Computed values

formula, case, method, remark, result
"hydroxylated monoclinic ZrO2(-111), with 4.5 bridging OH per nm²", "reaction C6H6N* + H* → aniline at a full inhibitor layer of aniline (bound by aniline + OH* → C6H6N* + H2O; 2.3 per nm²), 1.33 nm² cell", transition-state theory on rev-vdW-DF2//r2SCAN+rVV10, r2SCAN+rVV10 missed its lab check on layers' densities and losses, "forward activation energy from the Arrhenius equation at 250 °C 0.16 eV; log10 of the forward reaction rate constant in s⁻¹, T = 250 °C 11.1; log10 of the back-reaction rate constant in s⁻¹ at 250 °C 10.0; Ea for desorption of the gaseous product (Arrhenius, 250 °C) 1.41 eV; log10 of the first-order rate constant for desorption of the gaseous product in s⁻¹ at 250 °C 4.4"
amorphous Al₂O₃ surface with an OH density of 7.2 nm⁻², "reaction C2H5S* + H* → EtSH at a full inhibitor layer of ethanethiol (bound by EtSH + OH* → C2H5S* + H2O; 4.5 per nm²), 1.11 nm² of surface per supercell", transition-state theory on r2SCAN+rVV10, this method missed its lab check on layers' densities and losses; an unconfirmed saddle; one patch of a glass that a learned potential made; the slab has a lower form; with estimated vibrations, "forward activation energy from the Arrhenius equation at 250 °C 0.90 eV; log10 of the forward Arrhenius prefactor in s⁻¹ at 250 °C 13.5; log10 of the forward reaction rate constant in s⁻¹, T = 250 °C 4.8; log10 of the back-reaction rate constant in s⁻¹ at 250 °C 11.7"
amorphous SiO₂ surface with an OH density of 4.1 nm⁻², "reaction C3H9OSi* + H* → C3H10OSi at a full inhibitor layer of hexamethyldisilazane (bound by SiMe3(NHSiMe3) + H* → SiC3H9* + SiC3H11N; 2.8 per nm²), 1.45 nm² of surface per supercell", transition-state theory on rev-vdW-DF2//r2SCAN+rVV10, r2SCAN+rVV10 missed its lab check on layers' densities and losses; a lower path may exist; an unconfirmed saddle; one patch of a glass that a learned potential made; the slab has a lower form; with estimated vibrations, "forward activation energy from the Arrhenius equation at 250 °C 1.44 eV; log10 of the forward reaction rate constant in s⁻¹, T = 250 °C -0.4; log10 of the back-reaction rate constant in s⁻¹ at 250 °C 10.8"
amorphous HfO₂ surface with an OH density of 6.7 nm⁻², "reaction C2H5* → C2H4 + H* at a full inhibitor layer of iodoethane (bound by EtI → C2H5* + I*; 1.7 per nm²), 1.19 nm² of surface per supercell", transition-state theory on r2SCAN+rVV10, this method missed its lab check on layers' densities and losses; one patch of a glass that a learned potential made, "forward activation energy from the Arrhenius equation at 250 °C 1.94 eV; log10 of the forward Arrhenius prefactor in s⁻¹ at 250 °C 13.1; log10 of the forward reaction rate constant in s⁻¹, T = 250 °C -5.7; log10 of the back-reaction rate constant in s⁻¹ at 250 °C 2.8; Ea for desorption of the gaseous product (Arrhenius, 250 °C) 0.40 eV; log10 of the pre-exponential factor for product desorption in s⁻¹ at 250 °C 15.1"
bare W(110), "reaction CH3S* → CH3* + S* at a full inhibitor layer of methanethiol (bound by MeSH → CH3S* + ½ H2; 8.1 per nm²), 1.48 nm² cell", transition-state theory on r2SCAN+rVV10, this method missed its lab check on layers' densities and losses; a higher saddle may lie on the way; other bonds change too, "forward activation energy from the Arrhenius equation at 250 °C 0.78 eV; log10 of the forward Arrhenius prefactor in s⁻¹ at 250 °C 13.1; log10 of the forward reaction rate constant in s⁻¹, T = 250 °C 5.5; log10 of the gross forward rate per site in s⁻¹ at 250 °C, not corrected for the reverse reaction 5.5"
amorphous Si3N4 with 4.3 NH2 and 4.3 NH per nm², "reaction C4H11N* → C4H8 + H2N* + H* at a full inhibitor layer of butylamine (bound by BuNH2 → C4H11N*; 1.7 per nm²), 1.16 nm² cell", transition-state theory on HSE06-D3(BJ)//r2SCAN+rVV10, r2SCAN+rVV10 missed its lab check on layers' densities and losses; its edge-sharing tetrahedra may be unusually reactive; one patch of a glass that a learned potential made; other bonds change too; the initial surface has a lower form; the slab has a lower form, "forward activation energy from the Arrhenius equation at 250 °C 1.20 eV; log10 of the forward reaction rate constant in s⁻¹, T = 250 °C 1.3"
bare Mo(110), "reaction C4H7O* → C3H7* + CO* at a full inhibitor layer of butanoic acid (bound by nPrCOOH → C4H7O* + O* + ½ H2; 3.9 per nm²), 1.54 nm² cell", transition-state theory on optB88-vdW//r2SCAN+rVV10, r2SCAN+rVV10 missed its lab check on layers' densities and losses, "forward activation energy from the Arrhenius equation at 250 °C 1.37 eV; log10 of the forward reaction rate constant in s⁻¹, T = 250 °C 0.0; log10 of the gross forward rate per site in s⁻¹ at 250 °C, not corrected for the reverse reaction 0.0"
clean ruthenium (0001) surface, "reaction C3H7O* → C3H6O + H* at a full inhibitor layer of isopropanol (bound by iPrOH → C3H7O* + ½ H2; 3.8 per nm²), 1.57 nm² of surface per supercell", transition-state theory on rev-vdW-DF2//r2SCAN+rVV10, r2SCAN+rVV10 missed its lab check on layers' densities and losses; a higher saddle may lie on the way, "forward activation energy from the Arrhenius equation at 250 °C 0.73 eV; log10 of the forward reaction rate constant in s⁻¹, T = 250 °C 6.3; log10 of the back-reaction rate constant in s⁻¹ at 250 °C 5.5"
a-WO₃ with 4.1 OH/nm² (W native oxide model), "reaction C4H9S* → C4H8 + S* + H* at a full inhibitor layer of butanethiol (bound by BuSH + OH* → C4H9S* + H2O; 4.1 per nm²), 1.46 nm² of surface per supercell", transition-state theory on optB88-vdW//r2SCAN+rVV10, r2SCAN+rVV10 missed its lab check on layers' densities and losses; one patch of a glass that a learned potential made, "forward activation energy from the Arrhenius equation at 250 °C 1.57 eV; log10 of the forward reaction rate constant in s⁻¹, T = 250 °C -2.4; log10 of the back-reaction rate constant in s⁻¹ at 250 °C 4.3; Ea for desorption of the gaseous product (Arrhenius, 250 °C) 0.56 eV; log10 of the first-order rate constant for desorption of the gaseous product in s⁻¹ at 250 °C 11.3"
clean copper (111) surface, "reaction CH3S* → CH3* + S* at a full inhibitor layer of methanethiol (bound by MeSH → CH3S* + ½ H2; 6.1 per nm²), 1.48 nm² of surface per supercell", transition-state theory on optB88-vdW//r2SCAN+rVV10, r2SCAN+rVV10 missed its lab check on layers' densities and losses, "forward activation energy from the Arrhenius equation at 250 °C 1.25 eV; log10 of the forward reaction rate constant in s⁻¹, T = 250 °C 0.8; log10 of the gross forward rate per site in s⁻¹ at 250 °C, not corrected for the reverse reaction 0.8"